Calculations on a 2D slab of ClScSe (Pmmn) (1 layer) with GW (G0W0@r2SCAN) yield a calculated minimum vertical band gap of 3.653 eV. With DFT (PBEsol), we obtain for AlAs4Ga7P4 (P-1) a volume per atom of 17.7 Å³/atom.